1. gas-phase reaction Fe(C4H6)(CO)3 → Fe(CO)3 + butadiene, C4H6: butadiene: a collision-limit estimate on CCSD(T)//PBE0-D3(BJ) (remark: not checked against measurements; a large T1 diagnostic) maximum possible log10 k∞ at 200 °C, k∞ in s⁻¹ -13.4, maximum possible log10 k∞ at 300 °C, k∞ in s⁻¹ -7.4, maximum possible log10 k∞ at 400 °C, k∞ in s⁻¹ -3.1
2. the gas-phase reaction BCl2(OiPr) → BCl2 + OiPr: a collision-limit estimate on ωB97M-V//PBE0-D3(BJ) (remark: not checked against measurements) maximum possible log10 k∞ at 200 °C, k∞ in s⁻¹ -44.5, maximum possible log10 k∞ at 300 °C, k∞ in s⁻¹ -33.3, maximum possible log10 k∞ at 400 °C, k∞ in s⁻¹ -25.5
3. the gas-phase reaction VMe4 → VMe3 + Me: a collision-limit estimate on CCSD(T)//PBE0-D3(BJ) (remark: not checked against measurements; a large T1 diagnostic) maximum possible log10 k∞ at 200 °C, k∞ in s⁻¹ -7.4, maximum possible log10 k∞ at 300 °C, k∞ in s⁻¹ -2.9, maximum possible log10 k∞ at 400 °C, k∞ in s⁻¹ 0.2
4. the gas-phase reaction SiI4 → SiI3 + I: a collision-limit estimate on ωB97M(2)//PBE0-D3(BJ) (remark: not checked against measurements) maximum possible log10 k∞ at 200 °C, k∞ in s⁻¹ -12.6, maximum possible log10 k∞ at 300 °C, k∞ in s⁻¹ -7.3, maximum possible log10 k∞ at 400 °C, k∞ in s⁻¹ -3.5
5. the gas-phase reaction B(NMe2)2(OH) → B(NMe2)(OH) + NMe2: a collision-limit estimate on ωB97M-V//PBE0-D3(BJ) (remark: not checked against measurements) maximum possible log10 k∞ at 200 °C, k∞ in s⁻¹ -31.1, maximum possible log10 k∞ at 300 °C, k∞ in s⁻¹ -22.2, maximum possible log10 k∞ at 400 °C, k∞ in s⁻¹ -15.9
6. the gas-phase reaction RhH(PF3)4 → Rh(PF3)4 + H: a collision-limit estimate on PBE0-D3(BJ) (remark: not checked against measurements) maximum possible log10 k∞ at 200 °C, k∞ in s⁻¹ -15.7, maximum possible log10 k∞ at 300 °C, k∞ in s⁻¹ -9.8, maximum possible log10 k∞ at 400 °C, k∞ in s⁻¹ -5.7
7. gas-phase reaction TiCl3(NHtBu) → TiCl3 + NHtBu: a collision-limit estimate on PBE0-D3(BJ) (remark: not checked against measurements) maximum possible log10 k∞ at 200 °C, k∞ in s⁻¹ -15.1, maximum possible log10 k∞ at 300 °C, k∞ in s⁻¹ -9.0, maximum possible log10 k∞ at 400 °C, k∞ in s⁻¹ -4.8
8. gas-phase reaction [BH2(SMe)]2 → 2 BH2(SMe): a collision-limit estimate on CCSD(T)//PBE0-D3(BJ) (remark: not checked against measurements) maximum possible log10 k∞ at 200 °C, k∞ in s⁻¹ 10.7, maximum possible log10 k∞ at 300 °C, k∞ in s⁻¹ 12.2